Relaxed structures from a DFT study of interstitial Ag near the interface of amorphous Al2O3 on amorphous InGaZn4O7

They can include metastable forms and reference structures, such as a clean host or a free molecule. Learned potentials proposed many of the starting structures, and made any amorphous part.

A periodic cell (AgAl52Ga11In11O155Zn44, charge +2, net moment 1 μB), relaxed in r2SCAN:
274
Lattice="11 0 0 0 11 0 0 0 25.5228" pbc="T T T"
Al 3.641 1.349 0.023
Zn 3.557 4.367 0.041
Zn 0.576 1.333 0.175
O 5.517 3.883 0.178
O 8.578 7.74 0.186
Al 10.698 4.564 0.349
Zn 2.267 6.955 0.384
Zn 10.531 7.883 0.439
Zn 5.106 8.643 0.403
Ga 6.667 0.492 0.515
O 7.021 9.722 0.595
In 7.582 5.813 0.682
O 3.222 8.832 0.795
Zn 8.635 2.322 1.399
O 2.998 5.574 1.441
O 6.032 7.196 1.442
O 3.952 1.89 1.681
O 10.439 1.564 1.811
O 6.892 1.37 2.117
O 7.769 3.983 2.069
O 10.854 4.457 2.145
O 0.889 7.588 2.093
In 7.763 8.444 2.132
In 5.714 3.185 2.255
Zn 4.474 6.502 2.358
Zn 1.356 5.682 2.571
O 8.72 6.6 2.585
Zn 2.373 8.885 2.617
Zn 10.697 10.89 2.733
Ga 3.065 0.954 3.017
O 9.557 9.353 2.969
O 1.675 10.685 2.998
Zn 0.343 2.765 3.165
O 4.902 4.868 3.306
Zn 10.497 7.664 3.505
In 8.967 4.806 3.634
O 3.812 7.892 3.602
O 6.977 9.584 3.665
Zn 6.342 0.596 3.818
O 2.17 2.418 3.806
O 4.416 10.962 3.773
O 5.455 2.478 4.382
O 1.953 5.454 4.442
Zn 5.258 8.974 4.392
In 3.449 3.848 4.612
Ga 8.68 10.02 4.612
O 10.225 3.369 4.723
O 10.308 0.182 4.766
Zn 5.775 5.763 4.8
O 0.982 8.417 4.815
O 9.97 6.332 5.041
Zn 2.634 7.273 5.046
Zn 1.102 10.388 5.037
O 7.686 0.445 5.347
O 7.585 5 5.269
O 6.405 7.393 5.529
Zn 4.351 0.601 5.629
In 0.388 4.848 5.762
Zn 9.452 1.597 5.869
Ga 8.177 6.869 5.891
O 8.955 8.671 5.854
O 4.659 4.669 6.049
O 2.472 0.298 6.09
In 6.46 3.247 6.135
O 5.029 9.76 6.173
In 10.831 8.035 6.553
O 1.829 3.605 6.698
O 3.297 7.687 6.806
Zn 1.534 1.682 6.935
Zn 6.646 10.77 6.868
O 5.432 1.461 7.032
O 8.229 2.483 7.118
Zn 5.386 8.118 7.166
Zn 2.936 9.623 7.199
O 0.553 6.225 7.428
O 0.903 9.469 7.545
O 10.744 1.496 7.575
O 8.69 6.833 7.736
Zn 4.648 5.098 7.918
O 6.214 4.001 8.189
Zn 2.323 6.844 8.203
O 6.817 9.602 8.392
Zn 4.212 1.257 8.534
Zn 9.735 2.878 8.496
O 5.605 6.723 8.464
Ga 1.96 3.83 8.557
Zn 0.109 10.863 8.575
Zn 7.001 2.292 8.679
Zn 7.285 5.595 8.707
O 3.881 10.339 8.762
Zn 10.206 5.766 8.897
O 2.564 2.148 8.995
O 3.099 5.168 9.094
In 8.363 8.436 9.154
O 8.77 4.458 9.265
O 0.369 4.087 9.41
O 9.56 10.111 9.646
O 5.735 1.391 9.873
O 2.21 7.741 9.865
Zn 5.67 10.235 9.938
O 8.608 2.014 10.084
O 1.178 0.028 10.276
O 10.233 7.148 10.314
Zn 5.539 7.192 10.317
In 2.826 9.641 10.425
O 7.492 7.055 10.451
Ga 8.49 0.293 10.658
Ga 8.38 3.706 10.958
Ga 0.908 7.281 11.03
O 4.71 8.802 10.995
In 2.191 1.735 11.138
Zn 3.441 5.177 11.088
Ga 5.404 2.466 11.306
Zn 10.852 10.068 11.303
O 7.134 10.287 11.268
O 6.601 3.87 11.361
Zn 0.313 4.371 11.374
O 3.656 0.255 11.544
O 3.749 3.28 11.498
O 9.511 4.876 11.84
O 4.865 6.179 11.949
Zn 8.816 6.838 11.859
O 0.469 2.56 12.045
O 1.631 5.784 11.983
O 0.902 8.74 12.119
O 9.526 0.127 12.242
Zn 4.764 8.061 12.729
Zn 6.275 5.191 12.79
Ga 10.06 1.725 12.99
Zn 7.786 9.835 13.008
O 5.539 1.631 13.089
O 8.457 2.661 13.061
Al 4.033 0.566 13.21
O 8.931 8.297 13.356
O 2.795 1.714 13.567
O 7.837 5.997 13.633
Zn 9.161 4.631 13.769
Al 2.006 6.119 13.786
O 3.076 7.614 13.846
Zn 10.824 8.521 13.794
Zn 4.132 3.223 13.896
O 6.247 8.429 14.089
Ga 7.023 2.224 14.177
Zn 1.319 2.804 14.152
O 2.702 4.546 14.247
O 4.16 10.136 14.239
O 6.16 3.926 14.41
O 10.912 1.372 14.511
O 10.731 4.041 14.499
O 0.521 6.817 14.455
O 7.137 10.794 14.609
Al 7.816 7.455 14.716
O 1.111 9.788 14.651
Al 2.719 9.131 14.806
Ag 4.8 7.079 15.159
Al 5.683 9.906 15.278
Al 0.251 0.047 15.544
O 7.801 1.898 15.856
O 4.153 2.848 15.865
Al 6.224 4.813 15.984
O 6.668 6.565 15.994
O 9.646 10.345 15.957
Al 8.094 0.173 16.064
O 8.947 7.713 16.069
Al 10.822 3.866 16.213
Al 2.971 4.245 16.165
O 4.523 5.302 16.247
Al 0.557 6.685 16.219
O 1.477 3.197 16.297
O 2.158 5.976 16.337
O 3.16 8.763 16.426
O 5.304 0.208 16.573
O 6.248 8.958 16.697
O 10.404 5.504 16.834
O 7.674 4.346 16.874
O 0.885 0.509 17.036
Al 9.782 8.906 17.014
Al 4.745 1.795 17.1
O 0.444 8.249 17.074
O 9.877 2.935 17.291
Al 8.02 2.653 17.512
Al 1.595 1.947 17.597
Al 8.822 5.484 17.656
Al 3.472 6.125 17.684
Al 6.413 7.527 17.822
Al 2.063 8.731 17.79
O 7.704 10.967 17.783
O 3.26 1.511 18.024
O 6.116 2.565 18.048
Al 6.04 10.272 18.01
O 3.152 4.426 18.077
O 5.061 6.509 18.456
O 7.776 6.613 18.513
O 2.521 7.254 18.635
O 9.526 9.437 18.688
O 2.274 10.047 18.901
O 1.065 2.867 19.008
O 8.748 1.912 19.076
O 5.944 8.828 19.092
Al 10.196 3.059 19.167
O 9.195 4.595 19.182
Al 8.945 0.137 19.252
Al 3.371 0.362 19.345
O 5.153 0.216 19.352
Al 5.755 3.079 19.703
Al 2.513 4.05 19.683
O 1.137 5.312 20.044
O 6.477 4.672 20.068
Al 5.221 5.906 20.123
Al 10.019 8.514 20.094
O 3.987 2.996 20.207
Al 8.148 5.626 20.203
O 0.744 8.403 20.184
O 10.693 0.273 20.278
Al 2.012 6.986 20.34
O 9.29 7.019 20.465
Al 1.201 10.145 20.459
O 3.596 5.525 20.638
Al 5.047 8.618 20.605
O 7.803 10.771 20.582
Al 6.173 0.326 20.918
O 2.466 0.416 20.853
O 10.491 3.053 20.995
O 3.328 8.311 21.001
O 6.042 2.07 21.14
O 5.891 7.139 21.201
Al 0.504 4.435 21.423
Al 10.767 1.442 21.695
O 9.561 9.183 21.681
O 5.316 9.968 21.669
Al 4.431 2.566 21.904
O 2.123 3.81 21.978
O 8.368 5.56 22.05
O 1.84 6.631 22.144
Al 9.04 7.305 22.212
Al 8.447 10.475 22.259
O 0.968 10.07 22.4
O 9.261 1.121 22.549
Al 3.284 5.315 22.505
Al 2.377 0.311 22.63
O 4.034 1.106 22.795
O 4.734 4.062 22.831
Al 2.989 8.048 22.771
O 1.1 1.622 22.945
O 6.856 0.313 22.988
O 10.765 4.848 22.985
O 7.642 7.949 23.02
Al 5.992 7.209 23.111
O 4.229 6.801 23.161
O 10.447 7.49 23.304
O 7.555 3.378 23.411
Al 8.948 4.587 23.366
Al 10.638 9.306 23.407
Al 5.09 10.533 23.408
O 3.28 9.823 23.506
Al 7.915 1.66 23.554
Al 1.656 3.263 23.742
Al 0.829 6.349 23.675
O 8.986 9.944 23.93
Al 6.052 4.218 24.027
O 2.286 5.066 24.076
O 5.765 8.853 24.115
O 6.56 5.876 24.23
O 1.955 7.846 24.244
Al 7.721 8.882 24.576
O 3.047 2.724 24.711
Al 2.139 9.556 25.025
O 5.069 0.392 25.104
O 0.418 3.16 25.095
O 0.318 9.525 25.122
O 9.081 4.714 25.151
O 8.03 1.47 25.278
O 0.364 6.13 25.446
O 2.196 0.318 25.483

A periodic cell (AgAl52Ga11In11O155Zn44, net moment 1 μB), relaxed in r2SCAN:
274
Lattice="11 0 0 0 11 0 0 0 25.5228" pbc="T T T"
Al 3.64 1.341 0.014
Zn 3.55 4.363 0.04
Zn 0.575 1.329 0.193
O 5.508 3.871 0.173
O 8.58 7.736 0.179
Al 10.699 4.554 0.34
Zn 2.244 6.973 0.421
Zn 5.101 8.631 0.408
Ga 6.66 0.485 0.52
Zn 10.527 7.872 0.455
O 7.028 9.717 0.594
In 7.582 5.799 0.693
O 3.218 8.842 0.801
Zn 8.63 2.304 1.421
O 2.996 5.569 1.435
O 6.021 7.188 1.436
O 3.945 1.87 1.672
O 10.433 1.539 1.806
O 6.882 1.361 2.119
O 7.749 3.965 2.064
O 10.857 4.441 2.128
O 0.893 7.574 2.082
In 7.763 8.431 2.137
In 5.691 3.172 2.274
Zn 4.474 6.484 2.374
Zn 1.356 5.656 2.584
O 8.698 6.569 2.551
Zn 2.372 8.883 2.647
Zn 10.719 10.878 2.77
Ga 3.063 0.943 3.031
O 9.56 9.334 2.969
O 1.68 10.676 3.002
Zn 0.337 2.753 3.165
O 4.884 4.85 3.325
Zn 10.514 7.659 3.52
In 8.95 4.792 3.636
O 3.814 7.881 3.606
O 6.98 9.568 3.669
Zn 6.355 0.576 3.822
O 2.167 2.419 3.784
O 4.43 10.944 3.753
O 5.438 2.451 4.408
Zn 5.249 8.973 4.409
O 1.939 5.452 4.452
Ga 8.684 10.009 4.621
O 10.205 3.348 4.708
In 3.417 3.838 4.668
O 10.308 0.167 4.774
Zn 5.758 5.766 4.815
O 0.985 8.406 4.801
O 9.952 6.329 5.021
Zn 2.632 7.262 5.059
Zn 1.087 10.377 5.149
O 7.57 4.998 5.266
O 7.689 0.436 5.351
O 6.396 7.397 5.543
Zn 4.391 0.652 5.605
In 0.365 4.833 5.775
Zn 9.464 1.606 5.866
Ga 8.17 6.864 5.899
O 8.951 8.665 5.866
O 2.523 0.342 6.074
O 4.669 4.669 6.069
In 6.467 3.252 6.15
O 5.026 9.78 6.18
In 10.834 8.036 6.557
O 1.869 3.615 6.682
O 3.313 7.704 6.803
Zn 6.654 10.773 6.887
Zn 1.565 1.686 6.966
O 5.459 1.461 7.06
O 8.237 2.482 7.121
Zn 5.417 8.136 7.198
Zn 2.996 9.651 7.182
O 0.557 6.241 7.428
O 0.905 9.576 7.399
O 10.758 1.512 7.567
O 8.671 6.818 7.74
Zn 4.658 5.101 7.939
O 6.222 4.003 8.21
Zn 2.343 6.843 8.189
O 6.802 9.56 8.386
Zn 9.743 2.89 8.491
Ga 1.972 3.839 8.549
O 5.584 6.731 8.503
Zn 4.223 1.242 8.552
Zn 0.116 10.871 8.57
Zn 7.01 2.286 8.685
Zn 7.276 5.605 8.747
O 3.896 10.322 8.792
Zn 10.201 5.765 8.882
O 2.569 2.148 8.98
O 3.098 5.182 9.102
In 8.376 8.429 9.171
O 8.773 4.46 9.275
O 0.377 4.09 9.4
O 9.566 10.124 9.634
O 2.161 7.786 9.818
O 5.748 1.383 9.881
Zn 5.664 10.202 9.959
O 8.612 2.018 10.089
O 1.189 0.028 10.266
O 10.214 7.154 10.294
Zn 5.529 7.202 10.363
O 7.483 7.047 10.464
In 2.84 9.632 10.471
Ga 8.5 0.296 10.671
Ga 8.382 3.709 10.965
Ga 0.891 7.295 11.007
In 2.18 1.748 11.134
Zn 3.434 5.183 11.093
O 4.705 8.789 11.083
O 7.15 10.266 11.244
Ga 5.402 2.478 11.294
Zn 10.855 10.089 11.303
O 6.601 3.879 11.356
Zn 0.304 4.389 11.364
O 3.663 0.278 11.528
O 3.746 3.288 11.468
O 9.504 4.888 11.851
Zn 8.806 6.845 11.879
O 0.45 2.578 12.036
O 1.622 5.803 11.964
O 4.856 6.156 11.979
O 0.889 8.747 12.102
O 9.539 0.144 12.241
Zn 6.268 5.171 12.813
Zn 4.784 7.986 12.846
Ga 10.051 1.739 12.991
Zn 7.68 9.745 13.004
O 5.525 1.654 13.077
O 8.444 2.668 13.074
Al 4.026 0.601 13.193
O 8.935 8.279 13.334
O 2.763 1.739 13.51
O 7.813 5.991 13.66
Zn 9.139 4.633 13.779
Al 2.021 6.163 13.761
O 3.003 7.693 13.763
Zn 10.802 8.517 13.785
Zn 4.135 3.248 13.891
Zn 1.315 2.849 14.134
O 6.308 8.482 14.059
Ga 7.015 2.196 14.19
O 2.693 4.571 14.232
O 4.15 10.185 14.228
O 6.151 3.91 14.426
O 10.898 1.422 14.525
O 10.723 4.069 14.501
O 0.534 6.828 14.463
O 1.059 9.834 14.611
O 7.125 10.868 14.588
Al 2.676 9.193 14.73
Al 7.77 7.446 14.759
Al 5.693 9.907 15.239
Al 0.233 0.085 15.54
Ag 4.551 7.336 15.528
O 4.075 2.768 15.824
O 7.805 1.907 15.875
Al 6.227 4.894 15.958
O 6.715 6.591 16.042
O 8.988 7.748 16.041
O 9.639 10.381 15.979
Al 8.074 0.181 16.07
Al 10.816 3.874 16.21
Al 2.994 4.238 16.153
Al 0.56 6.681 16.22
O 1.47 3.217 16.301
O 4.534 5.233 16.272
O 2.159 5.968 16.367
O 3.072 8.889 16.385
O 5.302 0.2 16.575
O 6.301 8.99 16.677
O 10.393 5.51 16.835
O 7.654 4.343 16.885
O 0.891 0.527 17.03
Al 9.794 8.922 17.005
Al 4.731 1.79 17.079
O 0.445 8.241 17.094
O 9.876 2.94 17.294
Al 8.008 2.665 17.512
Al 1.605 1.964 17.592
Al 8.802 5.489 17.64
Al 3.511 6.066 17.694
Al 6.438 7.488 17.756
Al 2.055 8.728 17.791
O 7.7 10.973 17.798
O 3.263 1.509 18.039
Al 6.041 10.264 17.997
O 6.101 2.543 18.051
O 3.14 4.388 18.106
O 5.092 6.479 18.469
O 7.794 6.621 18.544
O 2.572 7.258 18.623
O 9.536 9.442 18.691
O 2.266 10.045 18.904
O 1.059 2.852 19.022
O 8.747 1.914 19.08
O 5.931 8.807 19.057
Al 8.939 0.138 19.243
Al 10.192 3.061 19.157
O 9.199 4.596 19.175
Al 3.372 0.352 19.344
O 5.15 0.191 19.361
Al 5.751 3.069 19.697
Al 2.508 4.031 19.705
O 1.143 5.321 20.038
O 6.488 4.652 20.082
Al 5.241 5.893 20.127
Al 10.032 8.508 20.087
O 3.99 2.983 20.227
Al 8.159 5.632 20.191
O 0.759 8.399 20.18
O 10.701 0.274 20.286
Al 2.037 6.984 20.326
O 9.33 7.004 20.475
Al 1.205 10.144 20.461
O 3.611 5.521 20.644
Al 5.06 8.606 20.583
O 7.81 10.764 20.584
Al 6.175 0.309 20.908
O 2.478 0.4 20.86
O 10.479 3.063 20.995
O 3.343 8.303 20.999
O 6.053 2.053 21.136
O 5.905 7.135 21.201
Al 0.492 4.45 21.411
Al 10.765 1.452 21.686
O 9.568 9.179 21.676
O 5.336 9.945 21.667
Al 4.454 2.548 21.909
O 2.111 3.815 21.956
O 8.362 5.563 22.046
O 1.849 6.633 22.138
Al 9.051 7.303 22.212
Al 8.456 10.471 22.257
O 0.975 10.059 22.407
Al 3.288 5.308 22.497
Al 2.381 0.302 22.637
O 9.264 1.121 22.55
O 4.045 1.091 22.795
O 4.737 4.05 22.831
Al 3.001 8.037 22.769
O 1.106 1.622 22.924
O 6.864 0.303 22.992
O 10.759 4.856 22.976
O 7.652 7.948 23.018
Al 6.002 7.203 23.108
O 4.24 6.789 23.157
O 10.457 7.488 23.301
O 7.553 3.371 23.406
Al 8.943 4.589 23.361
Al 10.645 9.298 23.412
Al 5.098 10.516 23.405
O 3.292 9.806 23.499
Al 7.917 1.654 23.558
Al 1.657 3.255 23.728
Al 0.84 6.346 23.675
O 8.994 9.94 23.927
Al 6.051 4.212 24.032
O 2.285 5.053 24.06
O 5.771 8.841 24.118
O 6.568 5.868 24.225
O 1.971 7.831 24.247
Al 7.726 8.878 24.579
O 3.05 2.719 24.698
Al 2.142 9.545 25.021
O 5.068 0.379 25.098
O 0.418 3.15 25.077
O 9.081 4.709 25.142
O 0.324 9.506 25.122
O 8.023 1.467 25.281
O 2.191 0.318 25.431
O 0.364 6.121 25.436

A periodic cell (AgAl52Ga11In11O155Zn44, charge +3), relaxed in r2SCAN:
274
Lattice="11 0 0 0 11 0 0 0 25.5228" pbc="T T T"
Al 3.632 1.382 0.028
Zn 3.552 4.397 0.064
Zn 0.553 1.356 0.174
O 5.507 3.91 0.184
O 8.579 7.785 0.2
Al 10.675 4.603 0.348
Zn 2.262 6.98 0.373
Zn 5.098 8.685 0.375
Ga 6.644 0.517 0.506
Zn 10.528 7.933 0.458
O 6.992 9.743 0.586
In 7.572 5.841 0.677
O 3.216 8.865 0.783
Zn 8.624 2.324 1.397
O 2.987 5.609 1.448
O 6.017 7.223 1.419
O 3.95 1.898 1.691
O 10.424 1.567 1.813
O 6.884 1.371 2.118
O 7.762 3.991 2.057
O 10.838 4.48 2.147
O 0.881 7.613 2.094
In 7.741 8.462 2.129
In 5.714 3.195 2.257
Zn 4.478 6.519 2.354
Zn 1.346 5.704 2.569
O 8.699 6.612 2.596
Zn 2.378 8.892 2.611
Zn 10.679 10.896 2.742
Ga 3.056 0.957 3.017
O 9.539 9.352 2.976
O 1.664 10.686 2.997
Zn 0.337 2.777 3.148
O 4.893 4.88 3.306
Zn 10.478 7.658 3.495
In 8.951 4.806 3.624
O 3.802 7.894 3.607
O 6.958 9.567 3.686
Zn 6.329 0.589 3.816
O 2.156 2.412 3.818
O 4.402 10.962 3.782
O 5.452 2.482 4.377
O 1.944 5.443 4.44
Zn 5.246 8.954 4.416
In 3.447 3.846 4.604
Ga 8.673 9.992 4.628
O 10.199 3.352 4.708
O 10.302 0.153 4.778
Zn 5.759 5.757 4.808
O 0.969 8.39 4.819
Zn 2.631 7.26 5.046
Zn 1.101 10.356 5.015
O 9.963 6.322 5.054
O 7.677 0.424 5.347
O 7.574 4.991 5.268
Zn 4.317 0.557 5.638
O 6.383 7.375 5.571
In 0.372 4.82 5.741
Zn 9.429 1.585 5.846
Ga 8.157 6.839 5.904
O 8.934 8.645 5.887
O 2.445 0.236 6.125
In 6.446 3.235 6.134
O 4.653 4.652 6.062
O 4.989 9.728 6.201
In 10.82 7.971 6.545
O 1.8 3.582 6.685
O 3.304 7.631 6.816
Zn 6.63 10.729 6.844
Zn 1.512 1.663 6.898
O 5.426 1.425 7.026
O 8.203 2.455 7.118
Zn 5.366 8.077 7.204
Zn 2.917 9.566 7.247
O 10.721 1.46 7.548
O 0.544 6.153 7.45
O 0.907 9.34 7.596
O 8.669 6.763 7.753
Zn 4.654 5.092 7.93
O 6.198 3.959 8.21
Zn 2.317 6.795 8.202
O 6.771 9.556 8.374
Zn 4.202 1.168 8.499
Zn 9.699 2.817 8.481
Ga 1.94 3.812 8.533
O 5.611 6.701 8.546
Zn 0.072 10.796 8.478
Zn 6.947 2.224 8.666
Zn 7.279 5.53 8.737
O 3.846 10.277 8.842
O 2.567 2.109 8.902
Zn 10.219 5.683 8.911
O 3.107 5.1 9.113
In 8.29 8.37 9.121
O 8.776 4.395 9.301
O 0.389 3.989 9.483
O 9.526 10.019 9.578
O 5.689 1.301 9.879
O 2.309 7.64 9.891
Zn 5.659 10.161 9.934
O 8.589 1.925 10.06
O 1.131 10.952 10.169
O 10.308 7.026 10.352
Zn 5.543 7.144 10.421
O 7.519 7.013 10.509
In 2.795 9.562 10.517
Ga 8.486 0.202 10.622
In 2.118 1.668 10.938
Ga 8.384 3.595 10.968
Ga 0.992 7.17 11.023
Zn 3.493 5.062 11.091
O 4.726 8.786 11.08
Zn 10.827 9.925 11.165
Ga 5.372 2.358 11.327
O 7.154 10.182 11.256
O 6.6 3.746 11.379
Zn 0.312 4.283 11.453
O 3.695 3.143 11.55
O 3.372 0.197 11.745
Zn 8.915 6.735 11.822
O 9.486 4.77 11.899
O 1.669 5.682 12.011
O 4.907 6.061 11.992
O 0.968 8.701 12.034
O 0.564 2.452 12.122
O 9.556 0.002 12.19
Zn 6.372 5.037 12.809
Zn 4.866 8.246 12.867
O 5.549 1.451 13.012
Ga 10.102 1.577 12.963
O 8.501 2.518 13.036
Zn 7.841 9.741 12.991
Al 4.007 0.514 13.319
O 9.087 8.198 13.36
Zn -0.001 8.479 13.74
Zn 9.125 4.45 13.83
O 7.824 5.875 13.791
Al 2.08 6.111 13.756
O 3.077 7.631 13.767
Zn 4.221 3.201 13.955
O 3.014 1.678 14.103
Ga 7.078 1.941 14.123
O 6.483 8.451 14.127
Zn 1.344 2.598 14.185
O 2.888 4.612 14.348
O 4.284 10.005 14.252
O 10.806 3.952 14.448
Ag 4.84 6.285 14.442
O 10.908 1.218 14.512
O 6.2 3.638 14.454
O 0.613 6.773 14.489
Al 7.961 7.44 14.608
O 7.202 10.911 14.573
O 1.214 9.724 14.687
Al 2.823 9.027 14.871
Al 5.818 9.854 15.278
Al 0.245 10.906 15.571
O 7.951 1.917 15.87
O 9.601 10.165 15.904
Al 8.158 0.184 16.096
O 4.391 3.164 16.115
Al 10.899 3.918 16.165
Al 0.713 6.696 16.249
O 8.809 7.431 16.209
O 1.544 3.204 16.297
Al 6.09 4.004 16.292
Al 2.942 4.3 16.262
O 2.374 6.059 16.326
O 5.971 6.719 16.336
O 5.353 0.261 16.526
O 3.169 8.748 16.527
O 5.145 5.506 16.616
O 7.798 4.391 16.728
O 6.51 9.086 16.733
O 10.526 5.527 16.808
O 0.398 8.257 17.049
Al 9.685 8.785 17.035
O 0.771 0.472 17.076
Al 4.712 1.762 17.174
O 10.089 2.917 17.279
Al 8.297 2.748 17.452
Al 8.79 5.719 17.46
Al 1.475 1.936 17.604
O 7.764 0.122 17.816
Al 3.51 6.311 17.775
Al 2.001 8.808 17.827
O 6.111 2.789 17.903
Al 6.319 7.65 17.923
O 3.172 1.514 17.951
Al 6.122 10.4 18.009
O 3.225 4.576 18.08
O 7.695 6.673 18.516
O 2.362 7.291 18.648
O 4.932 6.793 18.72
O 9.484 9.461 18.664
O 2.281 10.108 18.936
O 1.121 2.941 19.012
O 9.201 4.697 19.018
O 8.821 2.036 19.064
O 5.918 9.014 19.109
O 5.173 0.447 19.248
Al 10.262 3.211 19.174
Al 8.989 0.239 19.256
Al 3.357 0.453 19.357
Al 5.763 3.162 19.658
Al 2.533 4.128 19.675
O 6.46 4.749 20.035
O 3.982 3.023 20.146
O 1.127 5.348 20.056
Al 8.167 5.678 20.107
Al 9.985 8.585 20.094
Al 5.205 5.966 20.243
O 0.708 8.483 20.197
O 10.681 0.337 20.267
Al 1.939 7.049 20.368
O 9.29 7.071 20.434
Al 1.188 10.21 20.484
Al 4.997 8.667 20.589
O 7.81 10.873 20.556
O 3.582 5.527 20.686
Al 6.18 0.421 20.902
O 2.442 0.501 20.858
O 10.503 3.135 20.989
O 3.286 8.339 21.008
O 6.045 2.166 21.104
O 5.877 7.24 21.254
Al 0.53 4.492 21.463
O 5.245 10.083 21.587
Al 10.754 1.516 21.695
O 9.517 9.239 21.671
Al 4.413 2.632 21.874
O 2.131 3.839 22.012
O 8.374 5.581 21.988
O 1.808 6.659 22.157
Al 9.022 7.33 22.19
Al 8.434 10.547 22.242
O 0.938 10.139 22.396
O 9.246 1.19 22.538
Al 3.266 5.349 22.542
Al 2.358 0.378 22.64
O 4.021 1.176 22.776
O 4.727 4.109 22.825
Al 2.972 8.086 22.782
O 6.832 0.376 22.933
O 1.075 1.677 22.956
O 10.752 4.895 23.002
Al 5.978 7.263 23.134
O 7.652 7.951 23.055
O 4.208 6.841 23.181
Al 8.922 4.638 23.347
O 10.431 7.543 23.282
O 7.535 3.426 23.404
Al 10.613 9.356 23.406
Al 5.064 10.595 23.37
Al 7.894 1.713 23.546
O 3.258 9.875 23.49
Al 0.795 6.399 23.689
Al 1.645 3.303 23.772
O 8.96 10.008 23.917
Al 6.035 4.253 24.033
O 2.269 5.111 24.103
O 5.748 8.92 24.071
O 6.543 5.91 24.231
O 1.93 7.894 24.245
Al 7.727 8.919 24.577
O 3.039 2.763 24.728
Al 2.122 9.598 25.025
O 5.056 0.436 25.078
O 0.403 3.193 25.113
O 9.063 4.758 25.136
O 0.297 9.575 25.119
O 8 1.5 25.266
O 2.185 0.357 25.475
O 0.34 6.174 25.453
